Calculated properties

LiScSe<sub>2</sub> [P-3m1] by DFT (LDA) -> calculated E<sub>g</sub>^dir 1.788 eV
Sc2InGaN4 [Amm2], -3.6% uniaxial strain along [100], other dimensions held by DFT-HSE06 -> calculated E<sub>g</sub>^dir 3.087 eV
B1 PbS by DFT (LDA) -> calculated E<sub>g</sub>^dir 0.302 eV; vs experiment: smallest direct gap = 0.41 eV (rocksalt, 300 K, direct)
ordered BCl<sub>1.5</sub>I<sub>1.5</sub> [Pm], pressure: 3 GPa by r2SCANh -> calculated E<sub>g</sub>^dir 3.730 eV
Mg<sub>7</sub>Se<sub>2</sub>Te<sub>5</sub> [R3m], shear strain of +5.4% between the [11-20] and [0001] directions by mBJ -> calculated E<sub>g</sub>^dir 2.899 eV
MgPbSSe [P-4m2], at the lattice parameters of CdMgSSe by MGGAC -> calculated E<sub>g</sub>^dir 0.458 eV
Sc2InAlN4 [R-3m], -1% uniaxial strain along [0001] by DFT-r2SCAN -> calculated E<sub>g</sub>^dir 2.570 eV
CdHgS2 [I-42d], +0.5% biaxial strain in the (100) plane by DFT-HSE06 -> calculated E<sub>g</sub>^dir 1.188 eV, E<sub>strain</sub> 0.198 meV atom⁻¹, ⟨σ<sub>∥</sub>⟩ (tension positive) 0.246 GPa